At the r²SCAN level, a Zn atom (with a share of the trapped electrons; neighbours O at 1.90 and 1.94 Å; nearest metal In at 2.61 Å; 2.83 Å from the defect) at an O vacancy holding one H (charge -1; as H on metal; the missing O was bonded to 1 Ga and 2 Zn; nearest metals Ga at 1.6 Å, Zn at 2.4 Å, Zn at 2.8 Å, Zn at 3.3 Å and Ga at 3.3 Å) in a-InGaZnO4 at a low density of 5.53 g/cm³ (remark: not checked against measurements; a learned potential made the glass; metals trap two of the electrons, and in HSE06 such forms are almost never as stable as charge +1; without the cell's charged background, about 0.2 eV higher per unit of positive charge; with the core hole its sign may differ) shows an initial-state Zn 1s binding-energy shift (relative to its element's mean in the defect-free film) of 1.11 eV and an initial-state Zn 1s binding-energy shift (relative to the same atom without the defect) of 0.83 eV.

According to r²SCAN, a Zn atom (bonded to 3 O; 3.23 Å from the defect) at an O vacancy (charge 0; the missing O was bonded to 1 In, 1 Ga and 1 Zn; nearest metals Ga at 1.5 Å, Zn at 1.7 Å, In at 2.4 Å, Zn at 3.2 Å and In at 3.7 Å) in amorphous In-Ga-Zn oxide (In:Ga:Zn = 5:1:6) (remark: not checked against measurements; a learned potential made the glass; with the core hole its sign may differ) has an initial-state Zn 1s binding-energy shift (relative to its element's mean in the defect-free film) of 0.52 eV and an initial-state Zn 1s binding-energy shift (relative to the same atom without the defect) of -0.09 eV.

At the r²SCAN level, a Zn atom (bonded to 4 O; 3.38 Å from the defect) at an O vacancy (charge +2; the missing O was bonded to 2 In, 1 Ga and 1 Zn; nearest metals In at 2.4 Å, In at 2.5 Å, Zn at 2.6 Å, Ga at 2.8 Å and Zn at 2.9 Å) in amorphous In-Ga-Zn-O (In:Ga:Zn = 2:1:3) (remark: not checked against measurements; a learned potential made the glass; without the cell's charged background, about 0.2 eV higher per unit of positive charge; with the core hole its sign may differ) shows an initial-state Zn 1s binding-energy shift (relative to its element's mean in the defect-free film) of 0.03 eV and an initial-state Zn 1s binding-energy shift (relative to the same atom without the defect) of 0.01 eV.

According to r²SCAN, a Zn atom (bonded to 4 O; 3.97 Å from the defect) at interstitial H (charge -1; as H on metal; nearest metals Zn at 1.6 Å, Zn at 1.7 Å, Ga at 2.3 Å, Zn at 2.8 Å and In at 3.1 Å) in amorphous In-Ga-Zn-O (In:Ga:Zn = 1:3:6) (remark: not checked against measurements; a learned potential made the glass; usually not the lowest form at this charge; without the cell's charged background, about 0.2 eV higher per unit of positive charge; with the core hole its sign may differ) has an initial-state Zn 1s binding-energy shift (relative to its element's mean in the defect-free film) of 0.47 eV and an initial-state Zn 1s binding-energy shift (relative to the same atom without the defect) of 0.02 eV.

According to r²SCAN, a Zn atom (bonded to 4 O; 3.03 Å from the defect) at an O vacancy holding one H (charge +1; as H on metal; the missing O was bonded to 3 In and 1 Ga; nearest metals In at 1.9 Å, In at 2.5 Å, In at 2.6 Å, Ga at 2.7 Å and Zn at 3.0 Å) in amorphous In-Ga-Zn-O (In:Ga:Zn = 1:2:1) (remark: not checked against measurements; a learned potential made the glass; includes a lasting rearrangement of the glass; without the cell's charged background, about 0.2 eV higher per unit of positive charge; with the core hole its sign may differ) has an initial-state Zn 1s binding-energy shift (relative to its element's mean in the defect-free film) of -0.06 eV and an initial-state Zn 1s binding-energy shift (relative to the same atom without the defect) of -0.47 eV.

At the r²SCAN level, a Zn atom (bonded to 4 O; 3.92 Å from the defect) at interstitial H (charge -1; as H on metal; nearest metals Zn at 1.7 Å, Zn at 1.8 Å, In at 2.8 Å, Zn at 2.9 Å and Zn at 3.1 Å) in amorphous In-Zn oxide (In:Zn = 1:1) (remark: not checked against measurements; a learned potential made the glass; usually not the lowest form at this charge; without the cell's charged background, about 0.2 eV higher per unit of positive charge; with the core hole its sign may differ) shows an initial-state Zn 1s binding-energy shift (relative to its element's mean in the defect-free film) of 0.43 eV and an initial-state Zn 1s binding-energy shift (relative to the same atom without the defect) of -0.11 eV.

According to r²SCAN, a Zn atom (neighbours O at 1.93, 1.94 and 2.04 Å; H at 1.64 Å; nearest metal In at 2.75 Å; 1.64 Å from the defect) at an O vacancy holding one H (charge -1; as H on metal; the missing O was bonded to 3 In and 1 Zn; nearest metals In at 1.9 Å, Zn at 2.3 Å, In at 2.3 Å, In at 2.5 Å and In at 3.7 Å) in amorphous In-Ga-Zn-O (In:Ga:Zn = 5:1:3) (remark: not checked against measurements; a learned potential made the glass; it may ionize in a larger cell; metals trap two of the electrons, and in HSE06 such forms are almost never as stable as charge +1; without the cell's charged background, about 0.2 eV higher per unit of positive charge; with the core hole its sign may differ) has an initial-state Zn 1s binding-energy shift (relative to its element's mean in the defect-free film) of -0.06 eV and an initial-state Zn 1s binding-energy shift (relative to the same atom without the defect) of 0.15 eV.

At the r²SCAN level, a Zn atom (bonded to 4 O; 2.65 Å from the defect) at interstitial H (charge -1; as a hydroxyl; nearest metals Zn at 2.5 Å, Zn at 2.5 Å, Zn at 2.6 Å, Ga at 2.7 Å and In at 2.8 Å) in amorphous In-Ga-Zn oxide (In:Ga:Zn = 1:1:2) (remark: not checked against measurements; a learned potential made the glass; metals trap two of the electrons, and in HSE06 such forms are almost never as stable as charge +1; includes a lasting rearrangement of the glass; without the cell's charged background, about 0.2 eV higher per unit of positive charge; with the core hole its sign may differ) shows an initial-state Zn 1s binding-energy shift (relative to its element's mean in the defect-free film) of -0.51 eV and an initial-state Zn 1s binding-energy shift (relative to the same atom without the defect) of -0.37 eV.

At the r²SCAN level, a Zn atom (bonded to 4 O; 4.00 Å from the defect) at an O vacancy holding one H (charge -1; as H on metal; the missing O was bonded to 2 In and 2 Zn; nearest metals Zn at 1.5 Å, Zn at 2.1 Å, In at 2.5 Å, In at 2.5 Å and In at 2.9 Å) in amorphous In-Ga-Zn-O (In:Ga:Zn = 2:1:1) (remark: not checked against measurements; a learned potential made the glass; it may ionize in a larger cell; metals trap two of the electrons, and in HSE06 such forms are almost never as stable as charge +1; includes a lasting rearrangement of the glass; without the cell's charged background, about 0.2 eV higher per unit of positive charge; with the core hole its sign may differ) shows an initial-state Zn 1s binding-energy shift (relative to its element's mean in the defect-free film) of -0.16 eV and an initial-state Zn 1s binding-energy shift (relative to the same atom without the defect) of 0.10 eV.

At the r²SCAN level, a Zn atom (bonded to 4 O; 3.14 Å from the defect) at interstitial H (charge +1; as a hydroxyl; nearest metals Zn at 2.3 Å, Ga at 2.5 Å, Zn at 2.5 Å, In at 2.6 Å and Zn at 2.9 Å) in amorphous In-Ga-Zn oxide (In:Ga:Zn = 1:1:4) (remark: not checked against measurements; a learned potential made the glass; includes a lasting rearrangement of the glass; without the cell's charged background, about 0.2 eV higher per unit of positive charge; with the core hole its sign may differ) shows an initial-state Zn 1s binding-energy shift (relative to its element's mean in the defect-free film) of -0.27 eV and an initial-state Zn 1s binding-energy shift (relative to the same atom without the defect) of 0.25 eV.

According to r²SCAN, a Zn atom (neighbours O at 1.89, 1.95 and 2.01 Å; H at 1.71 Å; nearest metal Zn at 2.75 Å; 1.71 Å from the defect) at an O vacancy holding two H (charge 0; as two H on metals; the missing O was bonded to 1 In and 3 Zn; nearest metals Zn at 2.0 Å, Zn at 2.1 Å, In at 2.4 Å, Zn at 2.6 Å and Zn at 2.6 Å) in amorphous In-Zn oxide (In:Zn = 1:5) (remark: not checked against measurements; a learned potential made the glass; with the core hole its sign may differ) has an initial-state Zn 1s binding-energy shift (relative to its element's mean in the defect-free film) of 0.52 eV and an initial-state Zn 1s binding-energy shift (relative to the same atom without the defect) of 0.48 eV.

According to r²SCAN, a Zn atom (bonded to 4 O; 3.66 Å from the defect) at an O vacancy holding two H (charge 0; as two H on metals; the missing O was bonded to 3 In and 1 Zn; nearest metals In at 2.1 Å, Zn at 2.1 Å, In at 2.2 Å, In at 2.6 Å and Zn at 2.9 Å) in amorphous In-Zn oxide (In:Zn = 1:3) (remark: not checked against measurements; a learned potential made the glass; with the core hole its sign may differ) has an initial-state Zn 1s binding-energy shift (relative to its element's mean in the defect-free film) of 0.11 eV and an initial-state Zn 1s binding-energy shift (relative to the same atom without the defect) of 0.04 eV.

According to r²SCAN, a Zn atom (bonded to 4 O; 2.86 Å from the defect) at an O vacancy (charge 0; the missing O was bonded to 1 In, 1 Ga and 2 Zn; nearest metals Ga at 1.7 Å, In at 1.9 Å, Zn at 2.4 Å, Zn at 2.9 Å and Zn at 2.9 Å) in amorphous In-Ga-Zn-O (In:Ga:Zn = 3:1:2) (remark: not checked against measurements; a learned potential made the glass; includes a lasting rearrangement of the glass; with the core hole its sign may differ) has an initial-state Zn 1s binding-energy shift (relative to its element's mean in the defect-free film) of 0.34 eV and an initial-state Zn 1s binding-energy shift (relative to the same atom without the defect) of 0.40 eV.

At the r²SCAN level, a Zn atom (bonded to 4 O; 2.22 Å from the defect) at an O vacancy (charge 0; the missing O was bonded to 2 In and 2 Zn; nearest metals In at 1.7 Å, Zn at 2.2 Å, In at 2.4 Å, Zn at 2.6 Å and Zn at 3.3 Å) in amorphous In-Zn oxide (In:Zn = 2:1) (remark: not checked against measurements; a learned potential made the glass; with the core hole its sign may differ) shows an initial-state Zn 1s binding-energy shift (relative to its element's mean in the defect-free film) of 0.46 eV and an initial-state Zn 1s binding-energy shift (relative to the same atom without the defect) of 0.51 eV.

At the r²SCAN level, a Zn atom (neighbours O at 2.02, 2.03 and 2.06 Å; H at 1.63 Å; nearest metal Zn at 2.97 Å; 1.63 Å from the defect) at interstitial H (charge -1; as H on metal; nearest metals Zn at 1.6 Å, Ga at 1.8 Å, In at 3.0 Å, Zn at 3.5 Å and In at 3.5 Å) in amorphous In-Ga-Zn oxide (In:Ga:Zn = 2:1:2) (remark: not checked against measurements; a learned potential made the glass; usually not the lowest form at this charge; includes a lasting rearrangement of the glass; without the cell's charged background, about 0.2 eV higher per unit of positive charge; with the core hole its sign may differ) shows an initial-state Zn 1s binding-energy shift (relative to its element's mean in the defect-free film) of 0.60 eV and an initial-state Zn 1s binding-energy shift (relative to the same atom without the defect) of 0.70 eV.

According to r²SCAN, a Zn atom (bonded to 4 O; 3.98 Å from the defect) at an O vacancy holding one H (charge +1; as H on metal; the missing O was bonded to 2 Ga and 2 Zn; nearest metals Ga at 1.8 Å, Zn at 2.1 Å, Ga at 2.4 Å, Zn at 2.6 Å and Ga at 3.4 Å) in amorphous gallium-zinc oxide (2:1 Ga:Zn) (remark: not checked against measurements; a learned potential made the glass; without the cell's charged background, about 0.2 eV higher per unit of positive charge; with the core hole its sign may differ) has an initial-state Zn 1s binding-energy shift (relative to its element's mean in the defect-free film) of -0.23 eV and an initial-state Zn 1s binding-energy shift (relative to the same atom without the defect) of 0.01 eV.